Compound  System  Theory  Remark  Lower bound on log10 of the ratio of the uptake rate on Cl-terminated Si to that on SiO₂ at 400 °C  Lower bound on log10 of the ratio of the uptake rate on Cl-terminated Si to that on SiO₂ at 500 °C  Lower bound on log10 of the ratio of the uptake rate on Cl-terminated Si to that on SiO₂ at 600 °C  Upper limit of log10 selectivity (ratio of uptake rates) for Cl-terminated Si over SiO₂ at 400 °C  Upper limit of log10 selectivity (ratio of uptake rates) for Cl-terminated Si over SiO₂ at 500 °C  Upper limit of log10 selectivity (ratio of uptake rates) for Cl-terminated Si over SiO₂ at 600 °C
(2×1)-reconstructed Si(100) with each dimer atom capped by a single Cl compared with amorphous SiO₂ bearing 4.1 OH/nm²  initial uptake of Ge2H6 with no inhibitor, precursor partial pressure 10 Pa  transition-state theory on r2SCAN+rVV10 (no better than guessing on published processes)  this method missed its lab check on sticking probabilities; first steps on ideal surfaces, not a film's selectivity; one patch of a glass that a learned potential made; the limits are for a further step that takes 1 s or no time; the slab has a lower form; this approach missed its lab check on selectivity; uptake on Cl-terminated Si may be too low  -8.0  -8.7  -9.3  -1.0  -0.9  -0.8